Crystal	Case	Theory	Remark	Hf-177 isotropic HFCC [MHz]	Axial part (A∥ − A_iso)/2 of the ¹⁷⁷Hf hyperfine tensor [MHz]
monoclinic HfO₂	La_Hf-Nb_Hf complex, charge +2, spin 1, about C1 symmetry, nucleus: Hf with 7 O at 2.02 to 2.51 Å, 6.39 Å from the atom with the most spin	PBEsol on HSE06 geometries	the isotropic part lacks core polarization	-6.98	-0.32